Calculated properties

Q: What does RPBE on rev-vdW-DF2 geometries give for isolated Pd atom on a suspended pristine 1H-TaS2 monolayer (remark: not checked against measurements)?
A: The through-sheet diffusion barrier from where the atom lands is 3.43 eV.

Q: What does HSE06+rVV10 on r2SCAN+rVV10 geometries give for one K atom on free-standing monolayer 1H-MoS2 with Re in place of one Mo (remark: not checked against measurements)?
A: The through-sheet diffusion barrier from where the atom lands is 10.11 eV.

Task: estimate the r2SCAN+rVV10 result for one Ta adatom on free-standing monolayer 1H-MoS2 with a 21.8° pentagon-heptagon tilt boundary containing S-S bonds (remark: not checked against measurements; the atom falls into the opening, which then holds it; a hop in from further out wasn't calculated; leaving the opening costs more).
Answer: through-sheet diffusion barrier from where the atom lands 0.00 eV

Task: estimate the HSE06+rVV10 on r2SCAN+rVV10 geometries result for isolated In atom on a suspended pristine 1H-MoSe2 monolayer (remark: not checked against measurements).
Answer: through-sheet diffusion barrier from where the atom lands 4.47 eV

Task: estimate the RPBE on r2SCAN+rVV10 geometries result for one Ga atom on free-standing monolayer 1T-HfSe2 with one Se vacancy in the upper face (remark: not checked against measurements; assumes that the spin changes freely).
Answer: through-sheet diffusion barrier from above, starting at the landing site 2.09 eV and crossing barrier from the lower face to the upper face, with the landed adatom as initial state 2.01 eV

Q: What does RPBE on r2SCAN+rVV10 geometries give for one Au atom on free-standing pristine graphene, at 2% biaxial tension (remark: not checked against measurements)?
A: The through-sheet diffusion barrier from where the atom lands is 10.22 eV.

Q: What does r2SCAN+rVV10 give for one Rh atom on suspended single-layer 1T-TiS2 with a closest-spaced pair of V_S, one per face (remark: not checked against measurements; the empty opening is metastable; a trap on the path costs more to leave; assumes that the spin changes freely)?
A: The through-sheet diffusion barrier from where the atom lands is 0.47 eV.

Q: What does r2SCAN+rVV10 give for one Cr atom on suspended single-layer 1T-PtS2 with a closest-spaced pair of V_S, one per face (remark: not checked against measurements; may not be converged; the empty opening is metastable; a trap on the path costs more to leave; the highest hop lies on one face, not in the crossing; leaving the opening costs more)?
A: The through-sheet diffusion barrier from where the atom lands is 0.36 eV.

Task: estimate the rev-vdW-DF2 on r2SCAN+rVV10 geometries result for a lone rhodium (Rh) atom on free-standing pristine monolayer h-BN, lattice stretched 4% in both in-plane directions (remark: not checked against measurements).
Answer: through-sheet diffusion barrier from where the atom lands 4.82 eV

Q: What does r2SCAN+rVV10 give for a single Ga adatom on free-standing monolayer h-BN containing a B monovacancy with its 3 edge atoms substituted by O (remark: not checked against measurements)?
A: The through-sheet diffusion barrier from where the atom lands is 3.15 eV.

Q: What does RPBE on r2SCAN+rVV10 geometries give for single Pt atom on suspended pristine single-layer 1H-MoS2, 2% biaxial tension applied (remark: not checked against measurements)?
A: The through-sheet diffusion barrier from where the atom lands is 3.65 eV.

Q: What does HSE06+rVV10 on r2SCAN+rVV10 geometries give for one Mn atom on free-standing monolayer h-BN with a 21.8° tilt boundary of pentagons and heptagons, with B-B bonds (remark: not checked against measurements; assumes that the spin changes freely)?
A: The through-sheet diffusion barrier from above, starting at the landing site is 3.10 eV and the crossing barrier from the lower face to the upper face, with the landed adatom as initial state is 2.98 eV.

Task: estimate the RPBE on rev-vdW-DF2 geometries result for one Pb atom on free-standing monolayer 1H-TaS2 with one S vacancy in the upper face (remark: not checked against measurements).
Answer: through-sheet diffusion barrier from above, starting at the landing site 5.90 eV and crossing barrier from the lower face to the upper face, with the landed adatom as initial state 5.42 eV

Task: estimate the r2SCAN+rVV10 result for one Cu atom on suspended single-layer 1H-MoSe2 with two adjacent Se2 double vacancies, each an empty column (remark: not checked against measurements; leaving the opening costs more).
Answer: through-sheet diffusion barrier from where the atom lands 1.31 eV

Q: What does HSE06+rVV10 on r2SCAN+rVV10 geometries give for one W atom on suspended single-layer 1H-MoSe2 with two adjacent Se2 double vacancies, each an empty column (remark: not checked against measurements; a trap on the path costs more to leave; leaving the opening costs more)?
A: The through-sheet diffusion barrier from where the atom lands is 0.83 eV.

Q: What does r2SCAN+rVV10 give for a single Ag adatom on suspended single-layer 1H-MoS2 containing one S vacancy in its upper face, at 6% biaxial tension (remark: not checked against measurements; from below, a trap on the path costs more to leave)?
A: The through-sheet diffusion barrier from above, starting at the landing site is 2.49 eV and the crossing barrier from the lower face to the upper face, with the landed adatom as initial state is 1.28 eV.

Task: estimate the rev-vdW-DF2 on r2SCAN+rVV10 geometries result for Pd adatom on freestanding h-BN (monolayer) with a four-atom pore, made by removing one N and its three neighbours, with all 6 rim atoms replaced by O (remark: not checked against measurements).
Answer: through-sheet diffusion barrier from where the atom lands 0.10 eV

Task: estimate the r2SCAN+rVV10 result for isolated Y atom on a suspended pristine InSe monolayer (remark: not checked against measurements; a trap on the path costs more to leave).
Answer: through-sheet diffusion barrier from where the atom lands 1.43 eV

Q: What does HSE06+rVV10 on r2SCAN+rVV10 geometries give for single Cr atom on freestanding monolayer 1H-WS2 with an O_S substitutional defect in the upper face (remark: not checked against measurements; the path crosses beside the opening; assumes that the spin changes freely)?
A: The through-sheet diffusion barrier from above, starting at the landing site is 4.22 eV and the crossing barrier from the lower face to the upper face, with the landed adatom as initial state is 4.14 eV.

Task: estimate the HSE06+rVV10 on r2SCAN+rVV10 geometries result for single V atom on freestanding pristine monolayer 1T-SnS2 (remark: not checked against measurements; assumes that the spin changes freely).
Answer: through-sheet diffusion barrier from where the atom lands 2.45 eV and trans-sheet penetration energy barrier measured from the deepest adsorption or binding site 4.50 eV

Q: What does r2SCAN+rVV10 give for one Y atom on a suspended graphene membrane with a four-atom pore made by removing one C and the three atoms bonded to it (remark: not checked against measurements; a trap on the path costs more to leave; leaving the opening costs more)?
A: The through-sheet diffusion barrier from where the atom lands is 0.12 eV.

Q: What does rev-vdW-DF2 on r2SCAN+rVV10 geometries give for one Sb atom on free-standing monolayer GaSe with one Se vacancy in the upper face (remark: not checked against measurements; may not be converged)?
A: The through-sheet diffusion barrier from above, starting at the landing site is 3.25 eV and the crossing barrier from the lower face to the upper face, with the landed adatom as initial state is 0.51 eV.

Task: estimate the RPBE on r2SCAN+rVV10 geometries result for Au adatom on free-standing 1L 1H-MoTe2 with one V_Mo point defect (remark: not checked against measurements; a trap on the path costs more to leave; leaving the opening costs more).
Answer: through-sheet diffusion barrier from where the atom lands 0.58 eV

Q: What does rev-vdW-DF2 on r2SCAN+rVV10 geometries give for one Sr atom on free-standing graphene with a divacancy rebuilt as three pentagons and three heptagons (remark: not checked against measurements)?
A: The through-sheet diffusion barrier from where the atom lands is 9.47 eV.

Q: What does rev-vdW-DF2 on r2SCAN+rVV10 geometries give for one Cd atom on free-standing monolayer h-BN with a four-atom hole (one N and its three neighbours) whose 6 rim atoms each carry one H (remark: not checked against measurements)?
A: The through-sheet diffusion barrier from where the atom lands is 2.24 eV.

Task: estimate the HSE06+rVV10 on r2SCAN+rVV10 geometries result for single ruthenium atom on free-standing graphene with a C monovacancy under a 4% biaxial tensile strain (remark: not checked against measurements; leaving the opening costs more).
Answer: through-sheet diffusion barrier from where the atom lands 2.14 eV

Task: estimate the rev-vdW-DF2 result for Sc adatom on free-standing 1L 1H-TaS2 with one V_Ta point defect (remark: not checked against measurements; the atom falls into the opening, which then holds it; a hop in from further out wasn't calculated; leaving the opening costs more).
Answer: through-sheet diffusion barrier from where the atom lands 0.00 eV

Q: What does RPBE on r2SCAN+rVV10 geometries give for Cr adatom on free-standing 1L 1H-MoTe2 with one V_Mo point defect (remark: not checked against measurements; a trap on the path costs more to leave; leaving the opening costs more)?
A: The through-sheet diffusion barrier from where the atom lands is 0.11 eV.

Task: estimate the HSE06+rVV10 on r2SCAN+rVV10 geometries result for single W atom on freestanding GaSe monolayer with one Se vacancy in the top Se layer (remark: not checked against measurements; a trap on the path costs more to leave; assumes that the spin changes freely; leaving the opening costs more).
Answer: through-sheet diffusion barrier from above, starting at the landing site 2.50 eV and crossing barrier from the lower face to the upper face, with the landed adatom as initial state 3.65 eV

Q: What does RPBE on r2SCAN+rVV10 geometries give for isolated Cu atom on a suspended pristine InSe monolayer (remark: not checked against measurements; may not be converged; a trap on the path costs more to leave)?
A: The through-sheet diffusion barrier from where the atom lands is 0.30 eV.

Q: What does r2SCAN+rVV10 give for one Pd atom on a free-standing trigonal-prismatic (1H) WSe2 monolayer missing two adjacent Se atoms from its upper face (remark: not checked against measurements)?
A: The through-sheet diffusion barrier from above, starting at the landing site is 4.48 eV and the crossing barrier from the lower face to the upper face, with the landed adatom as initial state is 2.17 eV.

Q: What does HSE06+rVV10 on r2SCAN+rVV10 geometries give for single Ti adatom on a defect-free, free-standing h-BN monolayer (remark: not checked against measurements; assumes that the spin changes freely)?
A: The through-sheet diffusion barrier from where the atom lands is 5.10 eV.